rearranged bare C54-TiSi2(001) carrying 11.5 adsorbed I per nm², removal of one surface atom as SiI4(g), 1.57 nm² cell; r2SCAN+rVV10 (remark: not checked against measurements; a rebuilt layer, which a real surface needn't reach; an upper bound; r2SCAN+rVV10's magnetism here may be an artefact); E_rem, lowest value among the sites found, any ligands sourced from the surface: 1.09 eV
O-exchanged, initially bare NbN(100) (10.3 N nm⁻² replaced), removal of one surface atom as Nb(g), 0.78 nm² cell; r2SCAN+rVV10 (remark: not checked against measurements; a rebuilt layer, which a real surface needn't reach; an upper bound); E_rem, lowest value among the sites found, any ligands sourced from the surface: 7.96 eV
TiO2-terminated tetragonal SrTiO3 (001), originally clean, after adsorbing 7.4 HCl per square nanometre, removal of one surface atom as TiCl4(g), 1.21 nm² cell; rev-vdW-DF2//r2SCAN+rVV10 (remark: not checked against measurements; a rebuilt layer, which a real surface needn't reach; an upper bound); E_rem, lowest value among the sites found, any ligands sourced from the surface: 4.63 eV
aminated (001) face of monoclinic-phase HfO2 carrying 3.8 bridge-bonded NH2 and 3.8 bridge-bonded OH per square nanometer, after adsorbing 7.6 molecules of HF per square nanometer, removal of one surface atom as HfF4(g), 1.05 nm² cell; HSE06//r2SCAN+rVV10 (remark: not checked against measurements; a rebuilt layer, which a real surface needn't reach; an upper bound; the starting surface has a lower form); E_rem, lowest value among the sites found, any ligands sourced from the surface: 4.62 eV
β-Si3N4(0001) with 6.0 NH2 and 6.0 NH per nm², after adsorbing 4.0 HF per nm², removal of one surface atom as SiF4(g), 1.50 nm² cell; HSE06//r2SCAN+rVV10 (remark: not checked against measurements; an upper bound); E_rem, lowest value among the sites found, any ligands sourced from the surface: 4.95 eV
initially bare Ge(100), with buckled dimers (p(2×2)), after adsorbing 4.7 I per nm², removal of one surface atom as GeI4(g), 1.28 nm² cell; HSE06//r2SCAN+rVV10 (remark: not checked against measurements; an upper bound); E_rem, lowest value among the sites found, any ligands sourced from the surface: 4.53 eV
surface formed by adsorbing HBr on bare Cu2O(111) at an areal density of 2.4 nm⁻², removal of one surface atom as CuBr(g), 1.24 nm² cell; r2SCAN+rVV10 (remark: not checked against measurements; a rebuilt layer, which a real surface needn't reach; an upper bound; its electronic state is in doubt); E_rem, lowest value among the sites found, any ligands sourced from the surface: 3.24 eV
W(100) + 30.0 F/nm² (adsorbed on the bare surface), removal of one surface atom as WF4(g), 0.80 nm² cell; r2SCAN+rVV10 (remark: not checked against measurements; a rebuilt layer, which a real surface needn't reach; an upper bound; r2SCAN+rVV10's magnetism here may be an artefact); E_rem, lowest value among the sites found, any ligands sourced from the surface: 3.98 eV
4H-SiC(000-1) surface with every top-layer C capped by one H, after 6.1 H per nm² are exchanged for Cl, removal of one surface atom as SiCl4(g), 0.98 nm² cell; RPBE//r2SCAN+rVV10 (remark: not checked against measurements; an upper bound; on the hexagonally stacked one of this polytype's two terraces); E_rem, lowest value among the sites found, any ligands sourced from the surface: 1.11 eV
GaN(10-10), with one OH on each top Ga and one H on each top N, after adsorbing 6.1 HF per nm², removal of one surface atom as GaF3(g), 0.99 nm² cell; RPBE//r2SCAN+rVV10 (remark: not checked against measurements; a rebuilt layer, which a real surface needn't reach; an upper bound); E_rem, lowest value among the sites found, any ligands sourced from the surface: 3.81 eV
HfN(100) surface carrying 19.6 adsorbed fluorine atoms per nm², with no adsorbates beforehand, removal of one surface atom as HfF4(g), 0.81 nm² cell; RPBE//r2SCAN+rVV10 (remark: not checked against measurements; a rebuilt layer, which a real surface needn't reach; an upper bound; its electronic state is in doubt; the slab may be too thin); E_rem, lowest value among the sites found, any ligands sourced from the surface: 2.15 eV
initially bare Ir(100), after adsorbing 3.4 I per nm², removal of one surface atom as IrI3(g), 1.18 nm² cell; r2SCAN+rVV10 (remark: not checked against measurements; an upper bound); E_rem, lowest value among the sites found, any ligands sourced from the surface: 10.43 eV